{"compound": "baddeleyite-type HfO₂", "system": "complex of interstitial N and substitutional Zr on the Hf site (Nᵢ–Zr_Hf), charge 0, spin 1/2, about C1 symmetry, nucleus: Hf with 7 O at 2.09 to 2.29 Å and 1 N at 2.18 Å, 2.18 Å from the atom with the most spin", "method": "HSE", "remark": "this charge is never the stable one; the isotropic part lacks core polarization", "¹⁷⁷Hf A-tensor eigenvalue of smallest magnitude [MHz]": -8.68, "intermediate-magnitude principal value of the ¹⁷⁷Hf hyperfine tensor [MHz]": -10.6, "¹⁷⁷Hf principal hyperfine coupling constant (largest in magnitude) [MHz]": -11.2}